Computed values

Within r2SCAN+rVV10, orthorhombic Sn2AgSbTe2Se2 [#65] is found to have a total magnetic moment per atom of 0.00 μ_B/atom.

Within r²SCAN, Zn3TiSn2N6 [Pmc21] is found to have a total magnetic moment per atom of 0.00 μ_B/atom.

Ag4CuI5 [P4/n] was studied in r2SCAN+rVV10, where its total magnetic moment per atom equals 0.00 μ_B/atom.

Rb6MnInO6 [P21] was studied in r2SCAN+U (remark: the magnetic order is undecided), where its total magnetic moment per atom equals 0.29 μ_B/atom.